compound & space group & theory & result \\
\hline
Ca$_2$NbWO$_6$ (calcium niobium tungsten oxide) & P2$_1$/c, no. 14 & r²SCAN+U & Bader volume averaged over Ca sites 11.6 Å³; Bader volume averaged over Nb sites 8.9 Å³; Bader volume averaged over W sites 12.7 Å³; Bader volume averaged over O sites 12.9 Å³ \\
Be$_3$WN$_4$ (beryllium tungsten nitride) & Pmn2$_1$, no. 31 & r²SCAN & energy separation between the two highest valence bands 0.10 eV \\
Ca$_3$P$_2$ (calcium phosphide) & C2/m, no. 12 & r²SCAN+rVV10 & Pugh's ratio B/G 1.87; v$_l$ 5.81 km/s; shear wave velocity 3.25 km/s; v$_m$ 3.61 km/s; characteristic Debye temperature Θ 359 K; minimum phonon thermal conductivity 0.76 W m-1 K-1 \\
Ag$_4$TeF$_{10}$ & I4/m, no. 87 & r²SCAN & Bader volume averaged over Ag sites 16.6 Å³; Bader volume averaged over Te sites 12.6 Å³; Bader volume averaged over F sites 12.7 Å³ \\